Simulation summary

Crystal; Symmetry; Method; Result
AgGeF6; P-1; HSE06; largest absolute integrated magnetization in any Ag atomic sphere 0.67 μB
TiV4Al5; P4/mmm; r²SCAN; heat of formation -0.32 eV per atom
Ta2Nb3Al; Cmmm; r²SCAN; "electric field gradient Vzz at Ta 5.56 ×10²¹ V/m²; η of the EFG at Ta 0.72; magnitude of the Ta quadrupole coupling constant 426 MHz; highest NQR transition frequency for Ta 86.3 MHz; electric field gradient Vzz at Al 0.58 ×10²¹ V/m²; η of the EFG at Al 0.83"
Ta14NbAl; Cmmm; r²SCAN; "tantalum 5d density of states at the Fermi energy per eV per tantalum atom 0.99; niobium 4d density of states at the Fermi energy per eV per niobium atom 0.83; aluminum 3p density of states at the Fermi energy per eV per aluminum atom 0.32"